DFT results

Formula  Space group  System  Functional  Net spin on the atom (in its Voronoi cell) [electrons]  Net s spin on the atom (in its PAW sphere) [electrons]  Net p spin on the atom (in its PAW sphere) [electrons]  Net d spin on the atom (in its PAW sphere) [electrons]
diamond cubic Si  Fd-3m  B on Si's site next to Pt on Si's site, charge 0, spin 1/2, about C3v symmetry, nucleus: Si with 3 Si at 2.37 to 2.39 Å and 1 Pt at 2.38 Å, 3.9 Å from the atom with the most spin, mean of 3 alike  HSE  0.037  0.002  0.006  0.004